Simulation summary

## amorphous SiO2 with a surface OH density of 4.1 nm⁻², C atom (in C2H2; bonded to H and C, and to Si of the surface) of reacted C2H2 (inserted into a surface Si-O bond), coverage 0.69 per nm²
PBEsol ΔSCF on r2SCAN+rVV10 geometries results
remark: not checked against measurements; one small patch, and a learned potential made the glass; the surface is metastable, as it has a lower form; other products may be lower
core-level C 1s binding-energy shift (relative to C bonded to H and C in gaseous C2H2): -1.46 eV

## a-InGaZnO4 at a low density of 5.53 g/cm³, O atom (bonded to 1 In and 2 Ga; 3.51 Å from the defect) at interstitial H (charge -1; as a hydroxyl; nearest metals Ga at 2.3 Å, Ga at 2.4 Å, Ga at 3.0 Å, Ga at 3.0 Å and Ga at 3.1 Å)
HSE06 on r2SCAN geometries results
remark: such values missed their lab check; a learned potential made the glass; metals trap two of the electrons, and in HSE06 such forms are almost never as stable as charge +1; includes a lasting rearrangement of the glass
quadrupole coupling C_Q of ¹⁷O: -3.69 MHz